Si2As2O7 in P-1, triclinic
functional: r²SCAN+rVV10
hole mass 4° off the a-axis: 3.3 m0
effective mass of holes at 15° to the ac-plane normal: 15 m0
mh* (15° from c*): 29 m0

GaCr3TiSe8 in R3m, rhombohedral
functional: r²SCAN
hole effective mass mh* in the (001) plane: 1.7 m0
m*h,∥c: 1.9 m0